{"compound": "Au4InSb3", "space_group": "Cmmm", "method": "MACE-MPA-0 (machine-learned potential)", "formation energy [eV per atom]": -0.08}
{"compound": "fcc argon", "space_group": "Fm-3m", "method": "sX-LDA", "electron band mass [mₑ]": 0.60, "measured": "electron mass = 0.45 m_e (solid, from Wannier series of methyl iodide impurity, impurity absorption spectra)"}
{"compound": "Fe3Ni", "space_group": "P63/mmc", "system": "at 8 GPa", "method": "DFT (LDA)", "net magnetic moment μ [μB/atom]": 0.63}
{"compound": "Mo3S4", "space_group": "R-3", "system": "+1.5% shear strain between [11-20] and [0001]", "method": "GAM", "strain energy Es [meV atom⁻¹]": 0.324, "shearing stress (τ) [GPa]": 0.378}
{"compound": "BaLaNO", "space_group": "R3m", "method": "DFT-PBEsol", "volume per atom [Å3/atom]": 19.4}
{"compound": "InSbF6", "space_group": "C2/m", "system": "-3% uniaxial strain along [100]", "method": "DFT-PBEsol", "remark": "doubtful", "electron band mass [mₑ]": 0.59}
{"compound": "FeAgO4", "space_group": "I-4", "system": "+1.6% biaxial strain in the (100) plane", "method": "MACE-MPA-0 (machine-learned potential)", "volume per atom [Å3/atom]": 16.5}
{"compound": "In6NP4As", "space_group": "P3m1", "method": "BEEF-vdW", "Hill-averaged shear modulus GH [GPa]": 27.62, "Hill Young's modulus EH [GPa]": 71.53, "C11 [GPa]": 97.32, "C12 [GPa]": 40.67, "C13 [GPa]": 32.89, "C33 [GPa]": 115.9}
{"compound": "Sn2Cd2S3Se", "space_group": "Pmm2", "system": "on the lattice of Pb2Cd2S3Se", "method": "DFT-PBEsol", "calculated Eg^dir [eV]": 0.461}
{"compound": "Nb2CrMn", "space_group": "Fm-3m", "method": "DFT-PBEsol", "bulk elastic modulus [GPa]": 230}
{"compound": "Ti2WCo3AlGe2", "space_group": "Pm", "method": "HSE03", "density of states within about 0.2 eV of the Fermi energy [states/eV per atom]": 0.338, "spin polarization near the Fermi level [%]": 4.75, "largest atomic spin magnetic moment [Bohr magnetons]": 1.673}
{"compound": "ZrMoW", "space_group": "Imma", "method": "DFT (r2SCAN)", "formation energy [eV per atom]": -0.14}
{"compound": "Cu3AsTe4", "space_group": "I-42m", "system": "+1.5% shear strain between [110] and [001]", "method": "BEEF-vdW", "density of states within about 0.2 eV of the Fermi energy [states/eV per atom]": 0.376}
{"compound": "Ti2FeIr2PdZnGa", "space_group": "I212121", "system": "-1.2% uniaxial strain along [100]", "method": "vdW-DF2", "net magnetic moment μ [μB/atom]": 0.04}
{"compound": "Mg2Ga6N", "space_group": "Fm-3m", "method": "rMS-RPBEl", "formation energy [eV per atom]": 0.17}
{"compound": "CrAu4", "space_group": "I4/m", "system": "spins 120° spiral", "method": "hybrid DFT (HSE06)", "calculated band gap [eV]": 0.00}
{"compound": "Li2NiBr5", "space_group": "Cm", "system": "+1.6% biaxial strain in the (010) plane", "method": "hybrid DFT (HSE06)", "largest atomic spin magnetic moment [Bohr magnetons]": 1.003}
{"compound": "IrCo6Pt5", "space_group": "Cmmm", "method": "DFT (r2SCAN)", "volume per atom [Å3/atom]": 13.3}
{"compound": "SnMoS4", "system": "sheet, +1.6% biaxial strain in its plane", "method": "optPBE-vdW", "E_vac − E_VBM [eV]": 6.23}
{"compound": "silver indium selenide", "space_group": "P4/mmm", "method": "MS1", "calculated band gap [eV]": 0.00, "measured": "AgInSe2 (I-42d): band gap = 1.18 eV"}
{"compound": "magnesium pyroarsenate", "space_group": "P-1", "method": "rSCAN", "electron band mass [mₑ]": 0.43}
{"compound": "CaPt2AlGa", "space_group": "P4/nmm", "method": "DFT (r2SCAN)", "density of states within about 0.2 eV of the Fermi energy [states/eV per atom]": 0.386, "Hill-averaged shear modulus GH [GPa]": 41.47, "Hill Young's modulus EH [GPa]": 111.5, "C11 [GPa]": 149.5, "C12 [GPa]": 99.68, "C13 [GPa]": 98.70}
{"compound": "GeIBr2", "space_group": "C2/m", "method": "HSE06+D3", "lattice constant a [Å]": 7.240, "lattice parameter b [Å]": 12.04, "unit-cell parameter c [Å]": 8.202, "mass per unit volume [g/cc]": 3.545, "average nearest-neighbour interatomic distance [Å]": 2.345, "β (conventional cell) [deg]": 109.6}
{"compound": "MnTeS2", "space_group": "R-3m", "system": "+2% biaxial strain in the (0001) plane", "method": "DFT (LDA)", "volume per atom [Å3/atom]": 19.1}